DFT results

orthorhombic Zn2MgSe3 (space group Cmc21), (110)-oriented surface by DFT-r2SCAN → E_surf 0.40 J/m2
cubic Bi4Pd3CoSc4 (space group P-43m), (210)-oriented surface by r²SCAN+rVV10 → E_surf 1.40 J/m2
Mn4SiB2 (space group Cmmm), (101) surface by DFT-r2SCAN → E_surf 1.85 J/m2
triclinic CdBr2Cl3 (space group P1), (01-1)-oriented surface by r²SCAN+rVV10 → E_surf 0.21 J/m2